Pt4I3Br5 (P1) | MGGAC (remark: doubtful) | hole eff. mass (directional harmonic avg.): 2.228 m0
Tl2SnZn2Te4 (C2/m) | r2SCAN+SOC | hole eff. mass (directional harmonic avg.): 0.361 m0
InAl4PAs4 (R3m) | PBEsol+D3(BJ) | hole eff. mass (directional harmonic avg.): 0.248 m0
Zr3Pd4Sb4 (I-42m) | MS1 (remark: doubtful) | hole eff. mass (directional harmonic avg.): 0.589 m0
Sr3Sc2O5Se (P4/mmm) | PBEsol (remark: doubtful) | hole eff. mass (directional harmonic avg.): 0.979 m0
Al2Se5 (I4/m) | r²SCAN (remark: doubtful) | hole eff. mass (directional harmonic avg.): 0.843 m0
MgIn2ZrN4 (I-42m) | PBEsol | hole eff. mass (directional harmonic avg.): 2.268 m0 | GH: 47.36 GPa | modulus of elasticity (Hill average): 127.1 GPa | second-order elastic constant C11: 169.2 GPa | second-order elastic constant C12: 117.6 GPa
InGaAl3N5 (R3m) | mBJ | hole eff. mass (directional harmonic avg.): 0.884 m0
Ba2Sr2P2O (I4/mmm) | mBEEF | hole eff. mass (directional harmonic avg.): 0.426 m0
CaBi2S2O2 (Cm) | r2SCAN+D4 | hole eff. mass (directional harmonic avg.): 1.218 m0
Mg2HgZnS4 (I-42m) | PBEsol | hole eff. mass (directional harmonic avg.): 0.436 m0 | GH: 20.49 GPa | modulus of elasticity (Hill average): 55.45 GPa | second-order elastic constant C11: 79.99 GPa | second-order elastic constant C12: 56.58 GPa | second-order elastic constant C13: 54.34 GPa
CsKNaAu3Bi2 (R3m) | PBEsol | hole eff. mass (directional harmonic avg.): 0.111 m0 | GH: 10.84 GPa | modulus of elasticity (Hill average): 27.84 GPa | frequency of the highest optical mode at Γ in the computed cell: 163.5 cm-1 | energy of mixing ΔE_mix (reference states: CsNa2Au3Bi2 and CsK2Au3Bi2, both in space group R-3m): 9.141 meV/atom | Voigt-Reuss-Hill Poisson ratio ν_VRH: 0.284